Simulation summary

InScN2 (10-10) surface (R-3m, #166), 3.8 Å film by DFT-PBEsol => average nearest-neighbor distance 2.123 Å, z_max − z_min of the slab's atomic positions 2.384 Å, shortest interatomic distance 2.052 Å